First-principles data

## solution-phase reaction CH3C(O)OOH + SiH4 → CH3COOH + SiH3(OH) (solvent: water), undissociated molecules at 1 mol/L in pure water, no explicit solvent
r²SCAN-D4/SMD//B3LYP-D4 results
remark: checked against only a few measurements
Gibbs energy of reaction at 25 °C: -402.0 kJ/mol

## AlN [P63mc], ordered alloy with C on 1 of 8 Al sites, wurtzite structure, neutral Al7CN8 cell of symmetry P3m1, in tension along [0001], other stresses relaxed
r2SCAN results
remark: run without spin, though a magnetic state lies lower at the highest stress
transverse strain (perpendicular to the load and to [2-1-10], at 8.4% tensile strain): -1.3 %

## the gas-phase reaction CH3NHCHCH2 → CH3NH2 + C2H2
optB88-vdW//PBE0-D3(BJ) results
remark: not checked against measurements
reaction enthalpy at 298 K: 171.0 kJ/mol

## wurtzite ZnO [P63mc], N on O's site next to N on O's site, charge -1, spin 1/2, about Cs symmetry, nucleus: O with 4 Zn at 1.97 to 2.00 Å, 3.25 Å from the atom with the most spin, mean of 2 alike
PBEsol on HSE06 geometries results
isotropic ¹⁷O hyperfine coupling a: -2.97 MHz
axial ¹⁷O hyperfine coupling b (A∥ = a + 2b): -3.19 MHz
quadrupole coupling eQVzz/h of ¹⁷O: 0.20 MHz
net spin on the atom (in its Voronoi cell): 0.019 electrons

## Ti3O [P-31c], r2SCAN structure
r2SCAN results
product ρλ of resistivity and mean free path (constant mean free path, along a): 50.6 ×10⁻¹⁶ Ω m²
product ρλ of resistivity and mean free path (constant mean free path, along c): 21.8 ×10⁻¹⁶ Ω m²
product ρλ of resistivity and mean free path (constant mean free path, from the conductivity's mean over directions): 35.1 ×10⁻¹⁶ Ω m²

## gas-phase ion-pair formation e⁻ + GaMe(OEt) → GaMe⁺ + OEt⁻ + e⁻
CCSD(T)//ωB97X-D3(BJ) results
remark: not checked against measurements
thermochemical threshold energy at 0 K: 8.57 eV

## CoSi [P213], (100)-oriented surface, outer planes as cut: Co/Si/CoSi/Co at depths of 0.0/0.1/0.9/2.2 Å
r²SCAN+rVV10//rev-vdW-DF2 results
remark: not checked against measurements
work function: 4.61 eV
measured: CoSi (P213): work function 4.87 eV (polycrystal)

## monoclinic HfO2, F-on-O substitution complexed with H in an interstitial position (F_O–H_i), charge -1, spin 1/2, on the O site with 3 Hf at a mean 2.08 Å, about C1 symmetry
r²SCAN on HSE06 geometries results
remark: this charge is never the stable one
net spin on all the F atoms: 0.01 electrons
net spin on all the H atoms: 0.00 electrons
net spin on all the Hf atoms: 0.64 electrons
net spin on all the O atoms: 0.36 electrons

## a-InGaZnO4 (low density, 5.24 g/cc), O atom (bonded to 1 In, 2 Ga and 1 Zn; 3.48 Å from the defect) at interstitial H (charge +1; as a hydroxyl; nearest metals Ga at 2.4 Å, Zn at 2.5 Å, In at 2.9 Å, Zn at 2.9 Å and Zn at 3.0 Å)
LAK on r²SCAN geometries results
remark: such values missed their lab check; a learned potential made the glass; includes a lasting rearrangement of the glass
quadrupole coupling C_Q of ¹⁷O: 2.53 MHz

## a free-standing (111) film of 2 cation layers cut from polar orthorhombic (Pca21) Hf0.5Zr0.5O2, polar axis c, Hf and Zr in alternate planes, with 4 H2O taken up on each face per 45 Å² cell
HSE06 on r²SCAN+rVV10 geometries results
remark: not checked against measurements; some molecules are loosely bound and turn easily; sensitive to the arrangement of H; the k-mesh can miss a band edge
ionisation energy (polarization's positive face): 6.45 eV
ionisation energy (polarization's negative face): 6.82 eV
electron affinity (polarization's positive face): 0.95 eV
electron affinity (polarization's negative face): 1.33 eV
calculated band gap (counting any surface states): 5.50 eV

## 4H-SiC [P63mc], interstitial C complexed with N in an interstitial position (C_i–N_i), 4H polytype, charge -1, C1 symmetry, atom: the defect's N, with 1 C and 2 Si as neighbours
r2SCAN results
on-site force constant (stiffest axis, with all other atoms held): 68.9 eV/Å²
on-site force constant (middle axis, with all other atoms held): 30.8 eV/Å²
on-site force constant (softest axis, with all other atoms held): 6.46 eV/Å²

## HS⁻ binding to [Ru(H2O)6]³⁺ in water (giving [Ru(HS)(H2O)5]²⁺ + H2O), ligand, in any protonation state: sulfide
PBE0-D3(BJ)/SMD//B3LYP-D4 with no outer waters results
remark: the same calculation in ωB97M-V/SMD missed its lab check; the method's mean absolute error on like measurements is 8.8 log units
log10 of the binding constant at 25 °C: 29.7

## adlayer of RhCp on Rh(211), 1.78 nm² cell
r²SCAN+rVV10//rev-vdW-DF2 results
remark: not checked against measurements; the slab's lower magnetic state isn't used
mean formation energy per adsorbate (4.5 per nm², against Rh(s), CH4(g) and H2(g)): 5.31 eV

## gas-phase reaction (CH3)3CNH2 → CH3C(CH2)CH3 + NH3
ωB97M(2)//PBE0-D3(BJ) results
remark: not checked against measurements
reaction enthalpy at 298 K: 63.2 kJ/mol

## ZnIr5Mg2B2 [P4/mbm], r2SCAN structure
PBEsol + Boltzmann transport with a constant relaxation time results
remark: the same calculation in r2SCAN missed its lab check on Hall coefficients for a constant mean free path; a component's sign depends on the scattering that is assumed; so anisotropic that a polycrystal's value can lie far from the mean
ordinary weak-field Hall coefficient at 295 K (negative if electron-like) (field along a): 1.36 ×10⁻¹⁰ m³/C
ordinary weak-field Hall coefficient at 295 K (negative if electron-like) (field along c): 1.95 ×10⁻¹⁰ m³/C
ordinary weak-field Hall coefficient at 295 K (negative if electron-like) (averaged over directions): 1.56 ×10⁻¹⁰ m³/C

## perovskite SrTiO3 with 1 N and 1 F both substituting for O per 4 formula units, lowest arrangement found, stress-free, space group Pm, pseudocubic axes a ≤ b ≤ c
LDA results
remark: not checked against measurements; functionals give different space groups; omits the quantum motion that keeps real SrTiO3 non-polar; includes local shifts around the defects
mean polar displacement of Ti along a: 0.039 Å
mean polar displacement of Ti along b: 0.000 Å
mean polar displacement of Ti along c: 0.032 Å